Crystal & Symmetry & Case & Theory & Plasma frequency ω$_{p}$ of the free electrons [eV] \\
\hline
Al$_{3}$ZrC$_{3}$ & P6$_{3}$/mmc & - & r²SCAN, from the optical spectrum & 4.24 \\
ordered Mg$_{0.5}$Hg$_{0.5}$CuSn & P$\bar{4}$m2 & - & r²SCAN, from the optical spectrum & 6.63 \\
L12 Al$_{3}$Li & - & - & r²SCAN, from the optical spectrum & 8.83 \\
MgK$_{2}$Sb & P4/nmm & - & r²SCAN, from the optical spectrum & 2.13 \\
tantalum carbosulfide & P$\bar{3}$m1 & - & r²SCAN, from the optical spectrum & 4.17 \\
K$_{3}$Ge & P1 & wavelength: 555, thickness: 200 & r²SCAN, from the optical spectrum & 1.71 \\
Pb$_{2}$In$_{4}$Cd$_{2}$Mn & C2/m & wavelength: 633, thickness: 10 & r²SCAN, from the optical spectrum & 4.79 \\
PrTbTe2 & R-3m & - & r²SCAN+rVV10, from the optical spectrum & 5.24 \\
Zr$_{2}$SrN$_{3}$ & P$\bar{3}$m1 & - & r²SCAN+rVV10, from the optical spectrum & 4.40 \\
Ca2BiMnSe4 & P4/mmm & wavelength: 633, thickness: 10 & r²SCAN+rVV10, from the optical spectrum & 4.92 \\
Sc2ZrN3 & P-3m1 & - & r²SCAN, from the optical spectrum & 4.92 \\
ordered LiIn$_{0.5}$Al$_{0.5}$ & R$\bar{3}$m & - & r²SCAN, from the optical spectrum & 2.60 \\
TiZr$_{2}$Lu$_{5}$N$_{8}$ & C2/m & wavelength: 555, thickness: 200 & PBEsol, from the optical spectrum & 5.41 \\
VTa$_{3}$Sr$_{4}$O$_{12}$ & C2/m & - & r²SCAN, from the optical spectrum & 1.89 \\
ordered Ba$_{0.5}$Sr$_{0.5}$Si$_{2}$ & P$\bar{3}$m1 & - & r²SCAN, from the optical spectrum & 3.04 \\
In$_{2}$NiSr$_{6}$ & P$\bar{6}$2m & - & r²SCAN, from the optical spectrum & 1.85 \\